First-principles data

Crystal  Case  Theory  Si-P Wiberg bond order (bond to the leaving group)  Intrinsic atomic orbital charge on the central Si [e]  Intrinsic atomic orbital charge on the leaving P [e]
first transition state in the aqueous oxidation of the Si-P bond of Si(OH)3-PH2 (a cluster model of phosphorus-doped silicon) by peracetic acid  3 further explicit waters, etchant at 1 mol/L, multistep oxidation; at this point: P-O forms, O-O breaks and H transfer  ωB97M-V/SMD//B3LYP-D4  0.85  1.67  -0.08